Relaxed structures from a DFT study of W on Ta's site in TaC (Fm-3m)

They can include metastable forms and reference structures, such as a clean host or a free molecule. Learned potentials proposed many of the starting structures, and made any amorphous part.

A periodic cell (C64Ta63W), relaxed in PBEsol:
128
Lattice="0 8.8778 8.8778 8.8778 0 8.8778 8.8778 8.8778 0" pbc="T T T"
C 2.219 2.22 2.22
C 4.434 4.439 2.218
Ta 6.65 4.439 2.221
C 6.659 6.664 2.215
Ta 6.691 8.884 2.193
C 8.876 8.86 2.234
Ta 11.06 8.884 2.193
C 4.435 2.22 4.437
Ta 6.652 2.221 4.436
C 2.217 4.439 4.437
Ta 4.438 4.433 4.434
C 6.657 4.439 4.44
Ta 8.876 4.457 4.436
C 4.437 6.66 4.437
Ta 6.659 6.661 4.439
C 8.876 6.661 4.436
Ta 11.092 6.661 4.439
C 6.654 8.88 4.432
Ta 8.876 8.864 4.433
C 11.097 8.88 4.432
Ta 6.655 11.094 4.441
C 8.876 11.098 4.427
Ta 11.096 11.094 4.441
Ta 4.445 0.009 4.451
Ta 4.435 2.222 6.658
C 6.658 2.218 6.661
C 4.438 4.439 6.658
Ta 6.663 4.441 6.66
C 8.876 4.439 6.657
Ta 11.088 4.441 6.66
C 2.214 6.662 6.66
Ta 4.438 6.658 6.659
C 6.658 6.658 6.658
Ta 8.876 6.67 6.653
C 11.093 6.658 6.658
Ta 13.313 6.658 6.659
Ta 2.217 8.879 6.66
C 4.432 8.88 6.66
Ta 6.644 8.875 6.661
C 8.876 8.888 6.651
Ta 11.108 8.875 6.661
C 13.319 8.88 6.66
Ta 15.534 8.879 6.659
C 6.659 11.095 6.658
Ta 8.876 11.104 6.659
C 11.092 11.095 6.658
Ta 6.661 13.317 6.659
C 8.876 13.316 6.664
Ta 11.091 13.317 6.658
Ta 8.876 15.531 6.654
W 8.876 0.134 8.95
Ta 6.691 2.199 8.881
Ta 11.06 2.199 8.881
C 8.876 2.26 8.863
C 6.653 4.439 8.877
Ta 8.876 4.409 8.875
C 11.099 4.439 8.877
Ta 4.425 4.46 8.881
Ta 13.327 4.461 8.881
C 8.876 6.644 8.88
C 4.434 6.661 8.878
Ta 6.645 6.669 8.875
Ta 11.106 6.669 8.875
C 13.318 6.661 8.878
C 2.207 8.865 8.868
Ta 4.452 8.861 8.865
C 6.66 8.889 8.884
Ta 8.876 8.874 8.873
C 11.092 8.889 8.884
Ta 13.299 8.86 8.865
C 15.545 8.865 8.868
C 4.422 11.096 8.878
Ta 6.652 11.109 8.874
C 8.876 11.089 8.883
Ta 11.1 11.109 8.874
C 13.33 11.096 8.878
C 6.664 13.317 8.878
Ta 8.876 13.298 8.867
C 11.088 13.317 8.878
Ta 6.654 15.526 8.877
Ta 11.097 15.526 8.877
C 8.876 15.581 8.875
Ta 8.876 2.201 11.059
Ta 6.656 4.439 11.092
C 8.876 4.438 11.101
Ta 11.096 4.439 11.092
Ta 4.438 6.666 11.095
C 6.658 6.658 11.094
Ta 8.876 6.665 11.106
C 11.094 6.658 11.094
Ta 13.314 6.666 11.095
C 4.424 8.881 11.094
Ta 6.655 8.875 11.107
C 8.876 8.889 11.089
Ta 11.096 8.875 11.107
C 13.327 8.881 11.094
Ta 4.441 11.093 11.096
C 6.66 11.094 11.092
Ta 8.876 11.114 11.107
C 11.091 11.094 11.092
Ta 13.31 11.093 11.097
C 15.532 11.098 11.098
C 8.876 13.319 11.089
Ta 11.102 13.316 11.099
C 13.317 13.317 11.096
Ta 8.876 15.52 11.092
C 11.092 15.542 11.093
Ta 8.876 4.462 13.335
Ta 6.66 6.662 13.315
C 8.876 6.662 13.317
Ta 11.092 6.662 13.315
C 6.662 8.881 13.321
Ta 8.875 8.859 13.295
C 11.089 8.881 13.321
Ta 13.306 8.886 13.329
C 8.876 11.094 13.329
Ta 11.1 11.099 13.313
C 13.316 11.098 13.315
C 11.094 13.317 13.317
Ta 13.313 13.311 13.312
C 15.535 13.317 13.314
C 13.314 15.538 13.315
C 11.093 11.095 15.539
Ta 13.317 11.1 15.536
C 13.314 13.317 15.536
C 15.537 15.539 15.538
C 8.876 8.869 15.567
Ta 8.876 11.077 15.551
